Calculations on the reaction Ru(tmm)(CO)3 → C7H5O3Ru* + H* (by C-H scission; Ru(tmm)(CO)3 = tricarbonyl(trimethylenemethane)ruthenium) at a full inhibitor layer of (dimethylamino)dimethyl(octyl)silane (bound by SiMe2(nOct)(NMe2) → SiC12H28N* + ½ H2; 1.9 per nm²) on clean (0001) facet of Ru (in-plane cell area 1.57 nm²) with rev-vdW-DF2//r2SCAN+rVV10 (remark: not checked against measurements; an unconfirmed saddle) yield an E$_{TS}$ relative to the separated reactants of 0.15 eV, an activation energy from the adsorbed state of 0.98 eV and a shift of the transition-state energy by the inhibitor, inhibited less uninhibited surface, each at its best site of 3.19 eV.
With r2SCAN+rVV10, we obtain for the reaction Hf(MeCp)2Me2 → Hf(MeCp)2Me* + Me* (Hf(MeCp)2Me2 = dimethylbis(methylcyclopentadienyl)hafnium) on clean (110) facet of Mo (in-plane cell area 1.12 nm²) (remark: this method missed its lab check on barriers; from a constrained structure, not a true saddle) an E$_{TS}$ relative to the separated reactants of -1.42 eV.
With rev-vdW-DF2//r2SCAN+rVV10, we obtain for the reaction HfCl4 → HfCl3* + Cl* at a full inhibitor layer of butanethiol (bound by BuSH → C4H9S* + ½ H2; 6.5 per nm²), less one molecule per cell, on bare NiAl(110) slab (in-plane cell area 0.92 nm²) (remark: not checked against measurements; the reference layer relaxed to a lower form) an E$_{TS}$ relative to the separated reactants of 1.27 eV, an activation energy from the adsorbed state of 1.61 eV, a shift of the transition-state energy by the inhibitor, inhibited less uninhibited surface, each at its best site of 2.21 eV and a reaction energy before product desorption, relative to the separated reactants of 0.04 eV.
With rev-vdW-DF2//r2SCAN+rVV10, we obtain for the reaction Ru(acac)3 → Ru(acac)2* + acac* (Ru(acac)3 = tris(acetylacetonato)ruthenium) on a-Al$_{2}$O$_{3}$ slab with 7.2 surface OH per nm² (in-plane cell area 2.22 nm²) (remark: r2SCAN+rVV10 missed its lab check on barriers; one patch of a glass that a learned potential made; the slab has a lower form) an E$_{TS}$ relative to the separated reactants of 0.69 eV and a maximum barrier from a local minimum on the reaction path of 1.99 eV.
Calculations on the reaction [C4H9S]* + Ta(NtBu)(NMe2)3 → NMe2* + [C4H9S]Ta(NtBu)(NMe2)2 (Ta(NtBu)(NMe2)3 = (tert-butylimido)tris(dimethylamido)tantalum) at a full inhibitor layer of butanethiol (bound by BuSH → C4H9S* + ½ H2; 6.1 per nm²) on clean (111) facet of Cu (in-plane cell area 1.48 nm²) with optB88-vdW//r2SCAN+rVV10 (remark: not checked against measurements; a surface atom is drawn up, over an unknown barrier; an inhibitor lifts off the surface, over an unknown barrier; from a constrained structure, not a true saddle) yield an E$_{TS}$ relative to the separated reactants of 1.89 eV and an activation energy from the adsorbed state of 2.71 eV.
Calculations on the reaction O-[C3H9Si]* + Hf(OiPr)4 → O-Hf(OiPr)3* + [C3H9Si]OiPr (Hf(OiPr)4 = tetraisopropoxohafnium) at a full inhibitor layer of (dimethylamino)trimethylsilane (bound by SiMe3(NMe2) + H* → SiC3H9* + C2H7N; 2.5 per nm²) on a-HfO$_{2}$ slab with 6.7 surface OH per nm² (in-plane cell area 1.19 nm²) with rev-vdW-DF2//r2SCAN+rVV10 (remark: not checked against measurements; one patch of a glass that a learned potential made) yield an E$_{TS}$ relative to the separated reactants of 0.40 eV, a reaction energy before product desorption, relative to the separated reactants of -0.53 eV and an overall energy change of reaction from isolated reactants to isolated products of -0.45 eV.
With r2SCAN+rVV10, we obtain for the reaction C4H9S* + H2 → BuSH + H* at a full inhibitor layer of butanethiol (bound by BuSH + OH* → C4H9S* + H2O; 5.7 per nm²) on model of the native oxide film on cobalt, wurtzite CoO(0001) with bridging OH at a surface density of 5.7 nm⁻² (in-plane cell area 1.40 nm²) (remark: this method missed its lab check on layers' densities and losses; a higher saddle may lie on the way; an unconfirmed saddle; the reference surface relaxed to a lower form; the surface rearranged as it relaxed) an E$_{TS}$ relative to the separated reactants of 1.17 eV.
Calculations on the reaction O-H* + Hf(NMe2)4 → O-Hf(NMe2)3* + HNMe2 (Hf(NMe2)4 = tetrakis(dimethylamido)hafnium) at a full inhibitor layer of bis(dimethylamino)dimethylsilane (bound by SiMe2(NMe2)2 + H* → SiC4H12N* + C2H7N; 1.9 per nm²), less one molecule per cell, on Ru(0001) surface covered by disordered RuO$_{2}$ with 3.8 OH/nm² (Ru native-oxide model) (in-plane cell area 1.57 nm²) with r2SCAN+rVV10 (remark: not checked against measurements; from a constrained structure, not a true saddle; its electronic state is in doubt; one patch of a glass that a learned potential made; the products lie above the transition state) yield an E$_{TS}$ relative to the separated reactants of -3.35 eV and a shift of the transition-state energy by the inhibitor, inhibited less uninhibited surface, each at its best site of -0.02 eV.